At the HSE06 level, interstitial N paired with interstitial O in silicon (total spin moment of 0 μB in the +1 charge state and 1 μB in the 0 charge state) (remark: one charge is never the lowest (negative U); such values missed their lab check) shows a Franck–Condon energy E_FC in final charge state +1, from the ground-state geometry of initial charge state 0 of 0.80 eV.
According to r2SCAN+rVV10, the reaction Si-H* + ZnEt2 → Si-ZnEt* + C2H6 (ligand exchange on a hydrogen-ended surface) on H-saturated 4H-SiC(0001) surface, one H per top Si (lateral cell size 0.98 nm²) (remark: on the hexagonally stacked one of this polytype's two terraces; charges from the smooth valence density) has a q_Bader(reacting Si) at the TS of 2.04 e, a q_Bader(reacting H) at the TS of -0.12 e, a q_Bader(reacting Zn) at the TS of 0.74 e and a q_Bader(reacting C) at the TS of -0.18 e.
According to r2SCAN molecular dynamics, the recoil ejection of Cu from the surface of initially clean Cu(111) surface with O at a coverage of 13.7 × 10¹⁴ cm⁻² (one trajectory following a 7.974 eV push of Cu directly away from the surface along its normal, 4 Cu-Cu and 2 Cu-O bonds holding it, 0.93 Å beneath the uppermost atom, 0.66 nm² cell at 0 K) has an attractive force drawing Cu back to the surface after 10.49 fs of 2.73 eV/Å, an attractive force drawing Cu back to the surface after 22.53 fs of 1.77 eV/Å, an attractive force drawing Cu back to the surface after 35.57 fs of 1.52 eV/Å, an attractive force drawing Cu back to the surface after 47.34 fs of 1.44 eV/Å, an attractive force drawing Cu back to the surface after 62.7 fs of 1.81 eV/Å and an attractive force drawing Cu back to the surface after 79.8 fs of 1.90 eV/Å.
At the B3LYP-D4/C-PCM level, the aqueous cleavage of the Si-O bond of Si(OH)3-OB(OH)3⁻ (a cluster model of borosilicate glass) by water (helped by NH3) (extra explicit waters: 3, etchant: 1 M, mechanism: associative) (remark: this method missed its lab check) shows a G(top) − G(bottom) at 25 °C for the two points that set the ωB97M-V barrier of 72.2 kJ mol⁻¹.
At the r2SCAN level, Mo at the Si position in disilicon dinitride oxide [Cmc21, no. 36] (remark: the spin is unsure) shows a Mo site-projected magnetic moment inside the PAW augmentation sphere, defect charge -4 of 1.56 Bohr magnetons.
At the HSE06 ΔSCF level, a Ge atom (bonded to 2 Si at 2.42 Å and 1 Ge at 2.52 Å; 2.1 Å from the defect's centre; 0.8 Å into the Si0.5Ge0.5 from the interface) at a Ge vacancy (charge -1; spin moment 1 μB; 2.1 Å into the Si0.5Ge0.5 from the interface) in a stack of pseudomorphic Si0.5Ge0.5/Si(001) (remark: atoms' shifts narrowly missed their lab check; one small model of the interface; the mean of any spin-split line) shows a Ge 2p chemical shift relative to the same atom in the absence of the defect of -0.83 eV.
According to HSE06, an O vacancy with added F near the interface of amorphous HfO2 on amorphous InGaZnO4 (2.0 Å into the amorphous InGaZnO4 from interface 2) (remark: one site in one model; a nearby site is lower; a lower state of another sort isn't counted; a lower structure may be missing; not checked against measurements) has a fluorine binding energy with respect to interstitial F 5.0 Å into amorphous InGaZnO4 (positive = bound), Fermi level at the valence-band maximum of amorphous InGaZnO4 of 1.26 eV, an E_b(F) referenced to F interstitial 5.0 Å inside a-InGaZnO4, bound > 0, E_F = midgap of a-InGaZnO4 of 1.26 eV and a F dissociation energy to interstitial F 5.0 Å into a-InGaZnO4, E_F at the CBM of a-InGaZnO4 of 1.26 eV.
At the r2SCAN level, Co at the Al position in rhombohedral LAO [R-3c, no. 167] shows a closest cobalt–oxygen distance, charge state +2 of 1.86 angstrom, a magnitude of the Co displacement from its lattice site for defect charge +2 of 0.00 angstrom, a closest cobalt–oxygen distance, charge state +1 of 1.88 angstrom, a magnitude of the Co displacement from its lattice site for defect charge +1 of 0.00 angstrom, a closest cobalt–oxygen distance, charge state 0 of 1.92 angstrom and a magnitude of the Co displacement from its lattice site for defect charge 0 of 0.00 angstrom.